Simulation summary

We ran SCAN on SrHN (space group #107) and found that its volume is 14.3 Å³ per atom.
We ran HSE06 on TaP2 (space group #191) and found that its volume is 14.4 Å³ per atom.